{"compound": "InP (indium phosphide)", "system": "In vacancy neighboring Si on the In site (V_In–Si_In)", "method": "HSE06 hybrid DFT", "remark": "Si_In–v_In(+1) can rearrange into a lower defect; the host may rearrange around Si_In–v_In(+1); Si_In–v_In can rearrange into a lower defect; v_In(0) can rearrange into a lower defect; the host may rearrange around v_In(0); v_In can rearrange into a lower defect", "binding energy (positive if they attract) (Fermi level at the valence band's top) [eV]": 0.07}
{"compound": "beta-Si3N4", "space_group": "P63/m", "system": "B on Si's site next to interstitial O", "method": "HSE06 hybrid DFT", "remark": "B_Si–O_i(+1) can rearrange into a lower defect; B_Si–O_i can rearrange into a lower defect", "binding energy (positive if they attract) (Fermi level at the valence band's top) [eV]": 1.43}
{"compound": "monoclinic zirconia", "space_group": "P21/c, no. 14", "system": "Y on the Zr site neighboring Sc on the Zr site (Y_Zr–Sc_Zr)", "method": "r2SCAN meta-GGA", "binding energy (positive if they attract) (Sc_Zr(-1) + Y_Zr(-1) → Sc_Zr–Y_Zr(-2)) [eV]": -0.13}
{"compound": "m-hafnium oxide", "system": "Y on the Hf site neighboring Lu on the Hf site (Y_Hf–Lu_Hf)", "method": "HSE06 hybrid DFT", "binding energy (positive if they attract) (Lu_Hf(0) + Y_Hf(0) → Lu_Hf–Y_Hf(0)) [eV]": 1.09, "binding energy (positive if they attract) (Lu_Hf(-1) + Y_Hf(-1) → Lu_Hf–Y_Hf(-2)) [eV]": -0.19}
{"compound": "GaAs (gallium arsenide)", "system": "As vacancy neighboring a Ga antisite on the As site (V_As–Ga_As)", "method": "HSE06 hybrid DFT", "remark": "Ga_As–v_As(-3) can rearrange into a lower defect; Ga_As–v_As can rearrange into a lower defect; v_As can rearrange into a lower defect", "binding energy (positive if they attract) (Fermi level at the conduction band's bottom) [eV]": 0.08}
{"compound": "sapphire (alumina)", "system": "Al vacancy neighboring Ca on the Al site (V_Al–Ca_Al)", "method": "HSE06 hybrid DFT", "remark": "Ca_Al–v_Al(0) can rearrange into a lower defect; Ca_Al–v_Al can rearrange into a lower defect; v_Al can rearrange into a lower defect", "binding energy (positive if they attract) (between neutral defects) [eV]": 1.64}
{"compound": "zircon-type ZrSiO4", "system": "interstitial H neighboring F on the O site (H_i–F_O)", "method": "HSE06 hybrid DFT", "remark": "the host may rearrange around F_O(-1)", "binding energy (positive if they attract) (F_O(-1) + H_i(-1) → F_O–H_i(-2)) [eV]": -0.07}
{"compound": "4H-silicon carbide", "space_group": "P63mc, no. 186", "system": "C vacancy neighboring Cl on the C site (V_C–Cl_C)", "method": "HSE06 hybrid DFT", "remark": "Cl_C–v_C(+4) may not be converged", "binding energy (positive if they attract) (Cl_C(+3) + v_C(+1) → Cl_C–v_C(+4)) [eV]": -0.27}
{"compound": "Ge (germanium)", "system": "P on a lattice site neighboring C on a lattice site (P_Ge–C_Ge)", "method": "r2SCAN meta-GGA", "binding energy (positive if they attract) (C_Ge(0) + P_Ge(+1) → C_Ge–P_Ge(+1)) [eV]": -0.43}
{"compound": "GaN (gallium nitride)", "system": "N vacancy neighboring C on the N site (V_N–C_N)", "method": "HSE06 hybrid DFT", "binding energy (positive if they attract) (C_N(0) + v_N(+2) → C_N–v_N(+2)) [eV]": 1.26, "binding energy (positive if they attract) (C_N(-1) + v_N(+1) → C_N–v_N(0)) [eV]": 0.64}
{"compound": "monoclinic gallium oxide", "system": "Sn on the Ga site neighboring In on the Ga site (Sn_Ga–In_Ga)", "method": "r2SCAN meta-GGA", "binding energy (positive if they attract) (In_Ga(0) + Sn_Ga(+1) → In_Ga–Sn_Ga(+1)) [eV]": 0.00}
{"compound": "CuAu-I ordered InGaAs2", "space_group": "P-4m2", "system": "Be on Ga's site next to a vacancy of As, an ordered alloy", "method": "HSE06 hybrid DFT", "binding energy (positive if they attract) (Fermi level at the valence band's top) [eV]": 0.68, "binding energy (positive if they attract) (Fermi level at mid-gap) [eV]": 0.59, "binding energy (positive if they attract) (Fermi level at the conduction band's bottom) [eV]": 0.59, "binding energy (positive if they attract) (between neutral defects) [eV]": 1.22}